r2SCAN meta-GGA run on amorphous InGaZnO4 of low density (5.24 g/cm³), In atom (with a share of the trapped electrons; neighbours O at 2.13, 2.14, 2.21 and 2.24 Å; nearest metal In at 2.81 Å; 1.72 Å from the defect) at an O vacancy (charge 0; the missing O was bonded to 2 In and 1 Ga; nearest metals In at 1.7 Å, In at 1.8 Å, Ga at 2.2 Å, Ga at 2.9 Å and In at 3.4 Å) (remark: such values missed their lab check, which had only other elements; a learned potential made the glass) finished: ¹¹⁵In quadrupolar coupling constant C_Q = -183 MHz, quadrupole asymmetry parameter η = 0.57